Simulation summary

DFT (r2SCAN) gives SrGa12O19 (P63/mmc) a percent change of axes for 1 percent of volume (a) of 0.28 and a percent change of axes for 1 percent of volume (c) of 0.44.
DFT (r2SCAN) predicts that calcium metagermanate perovskite (No. 62) (remark: without LO-TO splitting) has a highest zone-center phonon of 793 cm⁻¹.